Within DFT-PBE, Gd2Bi (P63/mmc) is found to have a maximum local magnetic moment of 7.43 μ_B, a μ_0M_s of 2.00 T, an absolute value of the spin polarization at EF of 61 % and an energy of the lowest non-ferromagnetic order relative to the ferromagnetic state of 15 meV per magnetic atom.